{"formula": "reaction Co(acac)3* → Co(CH3C(O)CHC(CH2)O)(acac)2* + H* on Si-terminated CoSi2(111) precovered with 4.0 I per nm²", "case": "1.49 nm² cell, acac: acetylacetonate", "xc": "harmonic transition-state theory on optB88-vdW//rev-vdW-DF2", "remark": "the same calculation in rev-vdW-DF2 missed its lab check on clean surfaces' barriers; may be too fast, as any rise to the separated fragments isn't counted", "log10 of the forward rate constant in s⁻¹ (200 °C)": -4.0, "log10 of the forward rate constant in s⁻¹ (300 °C)": -1.1, "log10 of the forward rate constant in s⁻¹ (400 °C)": 0.9, "log10 of the reaction probability per collision from the gas (300 °C, if the layer doesn't block it)": -8.9}
{"formula": "reaction CuCl* → Cu* + Cl* on Al/Cu-terminated η2-CuAl(001) (axes b < c < a)", "xc": "harmonic transition-state theory on r²SCAN+rVV10//rev-vdW-DF2", "remark": "the same calculation in rev-vdW-DF2 missed its lab check on barriers", "log10 of the forward rate constant in s⁻¹ (200 °C)": 6.1, "log10 of the forward rate constant in s⁻¹ (300 °C)": 7.3, "log10 of the forward rate constant in s⁻¹ (400 °C)": 8.0, "log10 of the backward rate constant in s⁻¹ (300 °C, per site at unit coverages)": 10.6, "log10 of the reaction probability per collision from the gas (300 °C)": 0.0}
{"formula": "the reaction RuCp2* → Ru(Cp)* + (Cp)* on Al-terminated RuAl(100) precovered with 14.9 Al per nm²", "case": "1.61 nm² cell", "xc": "harmonic transition-state theory on rev-vdW-DF2", "remark": "this method missed its lab check on clean surfaces' barriers; the layer is metastable; DFT didn't follow the whole path; may be too fast, as any rise to the separated fragments isn't counted", "log10 of the forward rate constant in s⁻¹ (200 °C)": 11.8, "log10 of the forward rate constant in s⁻¹ (300 °C)": 12.0, "log10 of the forward rate constant in s⁻¹ (400 °C)": 12.1, "log10 of the reaction probability per collision from the gas (300 °C)": 0.0}
{"formula": "formation of CH3* and OH* from CH3OH* on molybdenum (110) precovered with (CH3)3CN at an areal density of 2.9 × 10¹⁴ cm⁻²", "case": "slab area 1.75 × 10⁻¹⁴ cm² per cell", "xc": "harmonic transition-state theory on r²SCAN+rVV10//rev-vdW-DF2", "remark": "the same calculation in rev-vdW-DF2 missed its lab check on clean surfaces' barriers; a structure isn't fully relaxed; a lower path, on which other bonds change too, may exist", "log10 of the forward rate constant in s⁻¹ (200 °C)": 3.0, "log10 of the forward rate constant in s⁻¹ (300 °C)": 4.9, "log10 of the forward rate constant in s⁻¹ (400 °C)": 6.3, "log10 of the backward rate constant in s⁻¹ (300 °C, per site at unit coverages)": -15.7, "log10 of the reaction probability per collision from the gas (300 °C, if the layer doesn't block it)": -7.0}
{"formula": "hydrogen-assisted abstraction RhH(CO)4* + H* → Rh(CO)4* + H2* on Rh(111) precovered with 9.9 H per nm²", "case": "slab area 1.01 × 10⁻¹⁴ cm² per cell", "xc": "harmonic transition-state theory on optB88-vdW//rev-vdW-DF2", "remark": "the same calculation in rev-vdW-DF2 missed its lab check on clean surfaces' barriers; an adsorbed state may be short-lived; it may split as it lands; the path may rise further; only an estimate, as no saddle converged; may be too fast, as any rise to the separated fragments isn't counted", "log10 of the forward rate constant in s⁻¹ (200 °C, per site at unit coverages)": 7.7, "log10 of the forward rate constant in s⁻¹ (300 °C, per site at unit coverages)": 8.8, "log10 of the forward rate constant in s⁻¹ (400 °C, per site at unit coverages)": 9.6}
{"formula": "the reaction Ru(cyclo[CH2CHCHCHCHCH])(cymene)* → Ru(cymene)* + cyclo[CH2CHCHCHCHCH]* on Ru(0001)", "case": "cymene: p-cymene", "xc": "harmonic transition-state theory on r²SCAN+rVV10//rev-vdW-DF2", "remark": "the same calculation in rev-vdW-DF2 missed its lab check on barriers; an adsorbate's ring lies on the surface, and has nearly left its metal; the barrier may be far too high, as the path may not begin at the reactant's lowest pose; no saddle, as the path falls straight to the products", "log10 of the forward rate constant in s⁻¹ (200 °C)": -0.5, "log10 of the forward rate constant in s⁻¹ (300 °C)": 1.9, "log10 of the forward rate constant in s⁻¹ (400 °C)": 3.6}
{"formula": "fluorine-assisted abstraction SiH4* + F* → SiH3* + HF* on Ir(211) precovered with 12.8 F per nm²", "case": "slab area 1.09 × 10⁻¹⁴ cm² per cell", "xc": "harmonic transition-state theory on optB88-vdW//rev-vdW-DF2", "remark": "the same calculation in rev-vdW-DF2 missed its lab check on clean surfaces' barriers; the layer rearranges into a higher form than its reference, and a lower one may exist; a pose with a barely broken bond is lower; an adsorbed state may be short-lived; it may split as it lands", "log10 of the forward rate constant in s⁻¹ (200 °C, per site at unit coverages)": 6.4, "log10 of the forward rate constant in s⁻¹ (300 °C, per site at unit coverages)": 7.6, "log10 of the forward rate constant in s⁻¹ (400 °C, per site at unit coverages)": 8.4}
{"formula": "reaction Ni(iPr-dad)2* → Ni(iPr-dad)* + iPr-dad* on Al/Ni-terminated NiAl(110) precovered with 7.3 CH3 per nm²", "case": "1.64 nm² cell, iPr-dad: 1,4-diisopropyl-1,4-diazabutadiene", "xc": "harmonic transition-state theory on optB88-vdW//rev-vdW-DF2", "remark": "the same calculation in rev-vdW-DF2 missed its lab check on clean surfaces' barriers; may be too fast, as any rise to the separated fragments isn't counted", "log10 of the forward rate constant in s⁻¹ (200 °C)": -7.4, "log10 of the forward rate constant in s⁻¹ (300 °C)": -3.8, "log10 of the forward rate constant in s⁻¹ (400 °C)": -1.3, "log10 of the reaction probability per collision from the gas (300 °C, if the layer doesn't block it)": -13.6}